Simulation summary

With PBE, we obtain for a freestanding sheet of ZrSnSe₄ a work function Φ of 5.8 eV.
With PBEsol, we obtain for a freestanding sheet of RuPO₃ (remark: doubtful) a work function Φ of 5.2 eV.
With optB88-vdW, we obtain for a freestanding sheet of MoReSe₄ (+1.5% uniaxial strain along a shortest lattice vector) a work function Φ of 4.5 eV.
Calculations on a freestanding sheet of PbGeSe₂Te (on the lattice of PbSnSe2Te) with LDA (remark: doubtful) yield a work function Φ of 6.0 eV.
Calculations on a freestanding sheet of cobalt ditelluride with r2SCAN yield a work function Φ of 5.2 eV.
Calculations on a freestanding sheet of WVS₂Te₂ (on the lattice of WMoS2Te2) with LDA (remark: doubtful) yield a work function Φ of 4.9 eV.
Calculations on a freestanding sheet of GaSbSe₃ with RPBE yield a work function Φ of 5.0 eV.
With PBEsol, we obtain for a freestanding sheet of ferrous iodide a work function Φ of 4.8 eV.